Simulation summary

optB88-vdW run on Cd₅ZnSe₅Te [P1, triclinic], arsenic incorporated on the selenium sublattice (site 2 of 5), 1 in every 10 substituted (remark: doubtful: it includes the strain energy of another functional's geometry) finished: energy of substitution = 1.9 eV